Calculations on tetragonal Fe2BaC2 (I4/mmm) (+3% equibiaxial strain in (001)) with r2SCAN yield a volume of 14.3 Å³/atom.
With PBEsol, we obtain for hexagonal AlMg2 (P63/mmc) a resistivity from phonons at 300 K (in the basal plane) of 7.696 μΩ cm, a resistivity from phonons at 300 K (along c) of 5.368 μΩ cm, an electron-phonon coupling constant λ of 0.470 and an electrons' mean free path at 300 K of 12.95 nm.